First-principles data

At the r2SCAN on r2SCAN+rVV10 geometries level, intact adsorbed pyridine on bare Al(111) (coverage 0.91 per nm²) shows a work function of the adsorbate-covered surface of 2.78 eV.
At the PBE0-D4//rev-vdW-DF2 level, gaseous In2I6 in the saturated vapor over solid In2I6 (molecular crystal, space group P21/c, 2 formula units per primitive cell, hypothetical packing copied from the Ga analogue) (remark: the same calculation in rev-vdW-DF2 missed its lab check on differences between like compounds; melting and decomposition are ignored; the real compound may be bridged, and far less volatile) shows a mole fraction in the saturated vapor at a total pressure of 1 Torr of 0.36.
At the ωB97M-V//r2SCAN+rVV10 level, AlMe2Cl adsorbed on β-Si3N4(0001) with 6.0 F and 6.0 NH per nm² (coverage 0.67 per nm², intact) (remark: not checked against measurements) shows an adsorption energy with respect to 1/2 (AlMe2Cl)2(g) of -0.23 eV.
At the r2SCAN on r2SCAN+rVV10 geometries level, a Hf atom (in Cl3Hf; bonded to 3 Cl, and to 2 O of the surface) of the adsorbed product of the step O-H* + HfCl4 → O-HfCl3* + HCl on GaAs(110) fully covered with Ga-OH and As-H groups (one OH per top Ga, one H per top As) (coverage 0.74 per nm²) (remark: the surface is metastable, as it has a lower form; the product may have lower forms) shows a net Bader charge of the hafnium atom in the ground state of 2.45 e, an atoms-in-molecules (AIM) charge on Hf with the core vacancy present and its charge counted of 2.50 e and an adsorbate Bader electron gain in the core-hole state (overstates charge transfer) of 0.38.
According to rev-vdW-DF2, SiH4 adsorbed on Si-terminated C54-TiSi2(111) precovered with 3.7 N(CH3)2 per nm² (1.36 nm² cell) (remark: a rough estimate, and no saddle) has a ΔE_pen of the molecule through the layer, relative to the free gas-phase molecule of 0.16 eV.
At the r2SCAN+rVV10//rev-vdW-DF2 level, Rh(MeCp) adsorbed on Rh(211) (remark: the same calculation in rev-vdW-DF2 missed its lab check; the slab's lower magnetic state isn't used) shows an E_form (ref. Rh(s), CH4(g), H2(g)) of 4.65 eV.
According to DD-RSH-CAM, the Al_i defect in cristobalite-like GeSe2 in I-42d, tetragonal (remark: this charge state isn't settled) has a closest aluminum–selenium distance, charge state -3 of 2.30 Å.
At the r2SCAN+rVV10 level, Nb-site V at the (11-20) 180° domain boundary in R3c LiNbO3 (the Y wall, charge 0, defect at (0.5, 0.5, 0.5) of the non-polar parent's rhombohedral cell, one defect per 82 Å² of wall) (remark: not checked against measurements) shows a barrier to the wall stepping through the defect in the more favorable direction of 0.318 eV, a migration barrier for the domain-wall step through the defect, harder direction of 0.318 eV, an overall barrier to wall passage through the defect, lower-barrier direction of 0.445 eV, a largest overall uphill energy for the domain wall to get past the defect, harder of the two directions of 0.445 eV and an Eb of the pristine domain wall (same wall area) of 0.212 eV.